First-principles data

| crystal | space group | system | method | remark | result | expt. |
|---|---|---|---|---|---|---|
| Be4SiN4 | P2/m | (10-1) surface | r2SCAN meta-GGA | - | surface energy 0.59 J m⁻² | - |
| Al2Zn2O5 | No. 115 | - | r2SCAN meta-GGA | - | crystal density 4.81 g/cm3; energy above the convex hull of competing phases 86 meV per atom; atomization energy per atom 5.23 eV/atom | - |
| Ni2SiTe4 | No. 12 | - | r2SCAN+rVV10 | - | formation enthalpy -0.18 eV/atom | - |
| CuAgI2(110) surface | No. 122 | - | r2SCAN+rVV10 | perhaps lowered by a distortion | surface energy 0.19 J m⁻² | - |
| InAgF4 | No. 166 | - | derived from G₀W₀@HSE06 | - | one-shot GW bandgap correction ΔEg on top of HSE06 2.13 eV | - |
| GaTa3N6 | C2 | - | r2SCAN meta-GGA | - | volume per atom 12.4 A^3/atom | - |
| Sc2FeRh | Fm-3m | - | r2SCAN meta-GGA | - | formation enthalpy -0.43 eV/atom | - |
| RuMnTc3V3 | No. 160 | - | r2SCAN+rVV10 | - | calculated bandgap energy 0.00 eV | - |
| ZrTiS6 | Pm | - | r2SCAN+rVV10 | - | formation enthalpy -1.28 eV/atom | - |
| SnCo10B3 | No. 225 | - | r2SCAN meta-GGA | - | net magnetic moment μ 0.81 μB per atom | - |
| Sn2CdAs2 | No. 22 | - | r2SCAN+rVV10 | - | formation enthalpy -0.12 eV/atom | - |
| VMg2O3 | No. 70 | - | HSE06 hybrid DFT | - | volume per atom 9.5 A^3/atom | - |
| HfMo3O6 | P-1 | - | r2SCAN meta-GGA | the magnetic order is undecided | max. atomic moment 0.09 μ_B; Js 0.02 T; absolute spin polarisation at the Fermi level 6 %; energetic preference for ferromagnetism over the lowest-lying alternative ordering 1 meV per magnetic atom | - |
| Si3O5NH | Cm | - | r2SCAN+rVV10 | - | G-modulus 27 GPa; Young's modulus of elasticity 59 GPa | - |
| RuInSrO5 | No. 15 | - | r2SCAN+rVV10 | - | net magnetic moment μ 0.00 μB per atom | - |
| Ni2ZnGeO5 | No. 166 | - | r2SCAN+U | - | volume per atom 10.0 A^3/atom | - |
| BiFe3(11-20) surface | No. 194 | - | r2SCAN meta-GGA | - | surface energy 0.85 J m⁻² | - |
| Ti2ZrS6 | No. 162 | - | rev-vdW-DF2 | - | crystal density 3.49 g/cm3 | - |
| Zr3O2 | No. 8 | - | r2SCAN meta-GGA | - | formation enthalpy -2.33 eV/atom | - |
| Cu2ZnNiO5 | P2/m | - | r2SCAN+U | - | crystal density 6.19 g/cm3; energy above the convex hull of competing phases 26 meV per atom | - |
| VSc2ON2 | No. 11 | nonmagnetic calculation | r2SCAN meta-GGA | - | crystal density 4.97 g/cm3; atomization energy per atom 6.44 eV/atom; N(EF) 0.16 per eV per atom | - |
| VTiSb | No. 62 | - | PBEsol+DMFT at 600 K with a fixed double counting, paramagnetic | - | DMFT-calculated electronic gap of the paramagnet 0.0 eV; DMFT mass enhancement 1.32; γ_DMFT per f.u. 6.8 mJ/(mol K²); maximum instantaneous local moment along a single axis (DMFT) 1.95 μ_B; largest PM-state long-lived site magnetic moment along one axis calculated with DMFT 0.28 μ_B | - |
| Mo2Sr2O5 | No. 139 | - | r2SCAN meta-GGA | - | max. atomic moment 0.79 μ_B; Js 0.00 T; absolute spin polarisation at the Fermi level 0.00 % | - |
| Mo2BiO7 | No. 125 | - | r2SCAN+rVV10 | - | volume per atom 15.4 A^3/atom | - |
| WSrBS5 | No. 2 | - | r2SCAN meta-GGA | - | volume per atom 22.6 A^3/atom | - |
| Ta2CoO7 | No. 12 | - | HSE06+D3 | - | calculated bandgap energy 2.84 eV | - |
| Ti5Hf2 | No. 166 | - | DFT (PBEsol) | - | net magnetic moment μ 0.00 μB per atom | - |
| hexagonal W2N3 | - | - | r2SCAN meta-GGA | - | volume per atom 11.5 A^3/atom | - |
| L12 Pd3Ni | - | - | r2SCAN meta-GGA | - | net magnetic moment μ 0.51 μB per atom | - |
| CoSr4N3 | No. 47 | - | r2SCAN meta-GGA | - | formation enthalpy -0.63 eV/atom | - |
| RhScNiO5 | No. 158 | - | r2SCAN+U | - | max. atomic moment 1.59 μ_B; Js 0.00 T; absolute spin polarisation at the Fermi level 100 % | - |
| SnCa2S4 | No. 11 | - | r2SCAN+rVV10 | - | crystal density 2.80 g/cm3; energy above the convex hull of competing phases 246 meV per atom; atomization energy per atom 4.28 eV/atom | SnCa2S4 (orthorhombic, Pnma): density 2.9256 g/cm³ (calculated from X-ray cell) |